First-principles data

Task: estimate the DFT-PBEsol result for ZrHfN₂ (space group P4/mmm, #123) (+1.6% biaxial strain parallel to (001)).
Answer: mean atomic volume 11.9 Å^3/atom

Q: What does DFT (r2SCAN) give for SnMg₂GeO₆ (space group R3, #146)?
A: The mean atomic volume is 10.3 Å^3/atom.

Task: estimate the GFN1-xTB (tight binding) result for SiGe (space group Ama2, #40) (+1% strain applied along the [010] axis).
Answer: mean atomic volume 23.2 Å^3/atom

Q: What does DFT-PBE give for PdIr₆Fe (space group P4/mmm, #123)?
A: The mean atomic volume is 14.3 Å^3/atom.

Q: What does PET-MAD-S 1.6+D3(BJ) (machine-learned potential) give for Bi₂Sb₂Se₃Te₃ (space group Cm, #8) (-3% biaxial strain parallel to (001))?
A: The mean atomic volume is 30.0 Å^3/atom.

Task: estimate the RPBE result for TiGe (space group F4̄3m, #216).
Answer: mean atomic volume 25.9 Å^3/atom

Task: estimate the DFT (LDA) result for Cd₆S₂SeTe₃ (space group Cm, #8).
Answer: mean atomic volume 28.9 Å^3/atom

Task: estimate the DFT (LDA) result for W₃TaS₈ (space group Cm, #8) (+2% biaxial strain parallel to (100)).
Answer: mean atomic volume 17.4 Å^3/atom